Calculated properties

1. Al2In2As3Sb (#25): r²SCAN cell length a 4.233 angstrom, b-axis length 4.257 angstrom, lattice parameter c 12.01 angstrom
2. Pd3RhCa2Ge4 (#115), neutral rhodium vacancy (VRh), 40-atom simulation cell: HSE12 density of states within about 0.4 eV of the Fermi energy 0.322 states/eV per atom
3. Nb2Ta4HfC7 (#2), neutral hydrogen interstitial defect (H_i), 28-atom simulation cell: r²SCAN density of states within about 0.4 eV of the Fermi energy 0.264 states/eV per atom
4. Cu4PdSr2Sb3 (#21), gallium-on-antimony substitution (GaSb) (4-fold site), 1/9 substitution: LDA (remark: doubtful: it includes the strain energy of another functional's geometry) energy of substitution 0.5 eV
5. Al2Ni2Ru3Ti3(010) (#38), film 4.1 angstroms in thickness: r²SCAN surface energy 2.3 J m⁻²
6. TaMoVO6(100) (#113), film 4.8 angstroms in thickness: PBEsol calculated VBM–CBM gap 0.0 eV
7. Zr2ZnN (Cmcm), (001) surface, 8.8 Å film: PET-MAD-S 1.6 (machine-learned potential) surface energy 1.8 J m⁻²
8. tetragonal NbYO4 (#88): LDA (remark: doubtful: it includes the strain energy of another functional's geometry) formation enthalpy -3.6 eV/atom
9. FeRbCs2F6 (#225), cobalt-on-iron substitution (CoFe), 1/4 substitution: PBEsol cell length a 9.176 angstrom, average nearest-neighbor distance at the 6-coordinate dopant site 1.929 angstrom, relative change in mean atomic volume -0.274 %
10. MgRbAs (#129): HSE06 cell length a 4.602 angstrom, lattice parameter c 8.161 angstrom, ρ_calc 3.549 g/cm³, average distance from each atom to its closest neighbor 3.001 angstrom, avg. distance from As to its 4 NNs 2.725 angstrom
11. CuAg3(10-10) (#194), film 9.7 angstroms in thickness: PET-OMAD-S (machine-learned potential) surface energy 1.1 J m⁻²
12. Pt2GeSi (#26): PBEsol (remark: without LO-TO splitting) highest phonon wavenumber at q = 0 (without LO–TO splitting) 382 cm^-1
13. BiSr2KO5 (#71): r2SCAN+D4 formation enthalpy -2.1 eV/atom
14. NbFeF6 (#225), neutral iron antisite on the niobium site (FeNb), 32-atom simulation cell: r²SCAN (remark: doubtful: the run may have ended in a false, metastable or unconverged electronic or spin state) density of states within about 0.4 eV of the Fermi energy 0.460 states/eV per atom, near-E_F spin polarization -99.78 %
15. β-As2Te3 (R-3m), P substituting for As, 1 in 14: r2SCAN+D3(BJ) energy of substitution 0.4 eV
16. Ir3Mo (#194), chromium-on-molybdenum substitution (CrMo), 1/6 substitution: PBEsol density of states within about 0.4 eV of the Fermi energy 0.670 states/eV per atom